MACE-MPA-0+D3(BJ) (machine-learned potential) gives rhodium substituting for platinum (RhPt) in PtAs2 (space group #205) (1 in 8) a substitution energy E_sub of 0.25 eV. PBEsol gives WRuO4 (space group Cmmm) an average DOS within approximately ±0.2 eV of the Fermi level of 0.456 states/eV per atom. PBE predicts that Zn5S3SeTe(1 0 0) surface (space group #44) (4.0 Å film) has an average distance from each atom to its closest neighbor of 2.319 Å, an extent of the slab's atomic coordinates along the surface normal of 5.631 Å and a shortest nearest-neighbor distance of 2.258 Å. LDA gives anatase HfO2(1 1 0) surface (7.0 Å film) (remark: doubtful: it includes the strain energy of another functional's geometry) a γ_surf of 2.10 J m⁻². PBE+rVV10L predicts that Na7W (space group #200) (remark: doubtful: it includes the strain energy of another functional's geometry) has a mixing energy relative to Na and W in the Pm-3n structure of 835.5 meV/atom. PET-OMat-S (machine-learned potential) gives the (1 0 1) facet of tetrataenite (NiFe) (12.3 Å film) a γ_surf of 2.15 J m⁻². r²SCAN+D3(BJ) gives arsenic substituting for sulfur (AsS) (site 2 of 4) in NbMoS4 (space group #164) (4.17% As) a lattice constant a of 3.250 Å, a unit cell dimension c of 24.51 Å, an average of the 3 shortest interatomic distances from the doping site of 2.610 Å and a volume change per atom of 0.383 %. PBEsol gives aluminum substituting for germanium (AlGe) (site 6 of 6) in Sn2Ge3 (space group #8) (1 in 18) an average DOS within approximately ±0.4 eV of the Fermi level of 0.130 states/eV per atom. PBEsol predicts that Hf2ZrCN2(1 1 0) surface (space group #107) (9.1 Å film) has a calculated E_gap of 0.00 eV. PBE gives the (001) surface of MgTiN2 (space group Pnma) (7.1 Å film) a γ_surf of 1.35 J m⁻². HSE06 predicts that a neutral O vacancy in spinel MgIn2O4 (space group Fd-3m) (28-atom cell) has a calculated largest spacing between adjacent energy levels near the Fermi level of 1.867 eV and a calculated energy gap between occupied and unoccupied states of 1.867 eV. PBE gives ZrNbN2 (space group #187) an average DOS within approximately ±0.4 eV of the Fermi level of 0.376 states/eV per atom. HSE06@PBE gives HfZrSi2O8 (space group #119) a calculated largest spacing between adjacent energy levels near the Fermi level of 6.961 eV and a calculated energy gap between occupied and unoccupied states of 6.961 eV. HSE06@PBE predicts that the (110) surface of zinc-blende GaAs (space group F-43m) (10.2 Å film) has a calculated minimum direct band gap of 1.516 eV. In the lab, bulk GaAs (cubic, F-43m) shows a band gap of 1.4 eV (298 K). revTPSS predicts that Sn2Ge3Se2S3 (space group #8) has a calculated E_gap of 0.24 eV. PBEsol predicts that fully lithiated graphite (LiC6) (under -3% of biaxial strain in the (0001) plane) has a lattice constant a of 4.180 Å. Measurements on unstrained LiC6 (P6/mmm) find a = 4.305 Å (X-ray powder diffraction). PBEsol gives GeSi5 (space group #119) a V/N of 20.5 Å^3/atom. r2SCAN predicts that Sc2InGaSi4O14 (space group #5) (remark: doubtful: it includes the strain energy of another functional's geometry) has an E_form of -3.00 eV/atom. SevenNet-l3i5 (machine-learned potential) predicts that ZnSnO3 (space group #12) has a softest optical mode frequency at q = 0 (negative if unstable) of 78.01 cm⁻¹. PBE predicts that Ag2NiSn(1 0 0) surface (space group #129) (6.2 Å film) has an average DOS within approximately ±0.2 eV of the Fermi level of 0.522 states/eV per atom. PBEsol predicts that a neutral As vacancy (site 3 of 4) in InGa5As6 (space group Pmm2) (24-atom cell, from the pure elements) has an energy of formation of 2.56 eV. PBEsol predicts that a (0001) thin film of Fe3Co2 (about 8 Å thick ({111} on the underlying cubic axes), with Pt for the outermost Co) has a WF of 4.92 eV. r2SCAN predicts that CsCl-type AlRh has an average DOS within approximately ±0.4 eV of the Fermi level of 0.264 states/eV per atom. PBEsol predicts that beta-Ga2O3 (space group #12) has an E_form of -1.93 eV/atom. In the lab, it shows a formation enthalpy of -1080 kJ/mol (298 K).